Calculated properties

Pb₅S₃Se₂ (space group No. 139), (110) face, 12.0 Å film / r²SCAN / electron affinity: 3.01 eV
ilmenite-type SnTiO3 (space group R-3), sheet, 2 layers / rVV10 / electron affinity: 3.31 eV
lead(II) oxide (space group No. 19), (100) face, 7.9 Å film / HISS / electron affinity: 2.50 eV
Rb₂Se₅ (space group No. 12), (010) face, 8.5 Å film / HSE / electron affinity: 2.77 eV
HfTiSnS₆, 2D slab / GGA-PBEsol (remark: doubtful) / electron affinity: 5.90 eV
Cs₂Tl₃Cl₅ (space group No. 12), (100) face, 13.3 Å film / r²SCAN / electron affinity: 2.03 eV
In₂HfO₅, (001)-oriented film, about 11 Å thick (on the ordered crystal's own axes) / TASK / electron affinity: 2.52 eV
Rb₂CuCl₂Br₂ (space group No. 64), (001) face, 7.1 Å film / HSE / electron affinity: 4.71 eV
Mg₂Cd₃Se₂Te₃ (space group No. 119), (100) face, 6.7 Å film / GGA-PBEsol / electron affinity: 3.90 eV
CaZrO3 (space group R3c), (11-20) surface, 5.6 Å film / r²SCAN / electron affinity: 1.86 eV
cesium hexafluoroaurate (space group No. 166), (112̄0) face, 12.1 Å film / TM / electron affinity: 6.08 eV
Cu2InAlTe4 (space group I-42m), (100) surface, 9.1 Å film / HSE / electron affinity: 3.74 eV
Pb₅CdSe₆ (space group No. 12), (010) face, 19.1 Å film / BLYP / electron affinity: 3.65 eV
Bi₃SbSe₆ (space group No. 11), (010) face, 6.1 Å film / r²SCAN (remark: doubtful: the cells may differ in a second way, such as a distortion that only some of them made, so their differences needn't come from the stated change) / electron affinity: 4.03 eV
Cs₆AlSb₃ (space group No. 11), (010) face, 12.9 Å film / r2SCAN+rVV10 / electron affinity: 1.72 eV
AuPS₂, 2D slab / MS0 (remark: doubtful) / electron affinity: 3.65 eV